MgGa₂ [I4/mmm], indium at the magnesium position, 1 in 9 by r2SCAN+D4 → electronic density of states near the Fermi level (within about 0.4 eV) 0.368 states/eV per atom
Au₂Ag₇Sn₃ [Amm2], mercury at the gold position, 1 in 6 by DFT-PBEsol (remark: doubtful: the k-mesh, or the interpolation on it, may be too coarse) → unit cell dimension b 3.129 Å, lattice constant c 15.46 Å
Np2Pd2In [P4/mbm], (100) surface, 7.5 Å film by DFT (LDA) (remark: not the ground state) → net magnetic moment μ 1.6 μB/atom
MgHg₂Zn₅S₈ [P3m1], antimony at the zinc position (site 4 of 5), 1 in 15 by WC (remark: doubtful: the moment doesn't fit the electron count, so bands are partly filled on this k-mesh) → theoretical widest DOS gap near the Fermi level EF 0.721 eV, theoretical energy gap between occupied and unoccupied states 0.000 eV
antiperovskite Ca₃GeN by vdW-DF3-opt2 → electronic density of states near the Fermi level (within about 0.4 eV) 0.684 states/eV per atom
Bi₈Se₅STe₆ [Pm] by rev-vdW-DF2 → mean atomic volume 32 A^3/atom
BaIrPtO₆ [P312], neutral native platinum interstitial, 27-atom cell by DFT-HSE06 → theoretical energy gap between occupied and unoccupied states 0.238 eV, total magnetic moment per cell 5 Bohr magnetons, largest on-site spin moment 0.919 Bohr magnetons
ordered GaP₀.₂As₀.₈ [Imm2], (100) surface, 6.0 Å film by PBEsol+D3(BJ) (remark: doubtful: it includes the strain energy of another functional's geometry) → γ_surf 1.1 J/m2
Ba₂ZrTaO₆ [Fm-3m] by DFT (LDA) → mean atomic volume 14 A^3/atom
ZnSiO₃ ilmenite, copper at the silicon position, 1 in 8 by DD-r2SCANH → total magnetic moment per cell 1 Bohr magnetons, largest on-site spin moment 0.994 Bohr magnetons
Ca₄BiSb₃Se₈F₄ [I4mm] by SevenNet-l3i5+D3(BJ) (machine-learned potential) → formation enthalpy -1.7 eV per atom
SrCa₂O₃ [P-3m1], (10-10) surface, 9.0 Å film by DFT-r2SCAN → IP 2.9 eV